- diamond cubic silicon [Fd-3m, #227], Ta interstitial, charge +1, spin 1, about C3v symmetry, nucleus: Si with 4 Si at 2.34 to 2.35 Å, 4.54 Å from the atom with the most spin, mean of 6 alike: HSE06 (remark: the ground state is unsure; sensitive to the k-mesh; the isotropic part lacks core polarization) ²⁹Si A-tensor principal component of least magnitude -5.07 MHz, intermediate-magnitude principal value of the ²⁹Si hyperfine tensor -5.11 MHz, silicon-29 hyperfine interaction along the principal axis of strongest coupling -5.51 MHz
- 4H-silicon carbide [P6₃mc, #186], vacant C site, 4H polytype, charge +1, spin 1/2, on the quasi-cubic site of C, about Cs symmetry, nucleus: Si with 3 C at 1.85 to 1.90 Å, with the most spin: HSE06 (remark: the isotropic part lacks core polarization) ²⁹Si A-tensor principal component of least magnitude -128 MHz, intermediate-magnitude principal value of the ²⁹Si hyperfine tensor -130 MHz, silicon-29 hyperfine interaction along the principal axis of strongest coupling -193 MHz
- quartz (silica) [P3₂21, #154], Sb incorporated on the Si sublattice, charge 0, spin 1/2, about C1 symmetry, nucleus: Si with 4 O at 1.60 to 1.63 Å, 3.08 Å from the atom with the most spin: HSE06 (remark: the isotropic part lacks core polarization) ²⁹Si A-tensor principal component of least magnitude 9.01 MHz, intermediate-magnitude principal value of the ²⁹Si hyperfine tensor 10.5 MHz, silicon-29 hyperfine interaction along the principal axis of strongest coupling 11.3 MHz
- beta-Si3N4 [P63/m], interstitial Fe, charge 0, spin 1, about S6 symmetry, nucleus: Si with 4 N at 1.73 to 1.74 Å, 4.53 Å from the atom with the most spin, mean of 6 alike: HSE06 (remark: the isotropic part lacks core polarization) ²⁹Si A-tensor principal component of least magnitude 0.31 MHz, intermediate-magnitude principal value of the ²⁹Si hyperfine tensor 0.81 MHz, silicon-29 hyperfine interaction along the principal axis of strongest coupling 1.22 MHz
- zinc blende SiGe, C interstitial, an ordered alloy, charge -1, spin 1/2, about Cs symmetry, nucleus: Si with 1 C at 1.78 Å and 3 Ge at 2.37 to 2.51 Å, 2.79 Å from the atom with the most spin: HSE06 (remark: the isotropic part lacks core polarization) ²⁹Si A-tensor principal component of least magnitude -46.0 MHz, intermediate-magnitude principal value of the ²⁹Si hyperfine tensor -47.2 MHz, silicon-29 hyperfine interaction along the principal axis of strongest coupling -49.1 MHz